Simulation summary

ZrO₂(1̄11) (monoclinic, hydroxylated, bridging OH at 4.5 nm⁻²), surface Zr atom (bonded to 6 O, and to F of the adsorbate; 1.6 Å below the adsorbate-free surface's top heavy atom) beside intact adsorbed SF6, adsorbed at an areal density of 0.75/nm²; PBEsol ΔSCF on r²SCAN+rVV10 geometries (remark: its lab check passed, but had no case like this; less sure for a transition metal in a compound); Zr 3d5/2 core-level shift with respect to the substrate line: -0.17 eV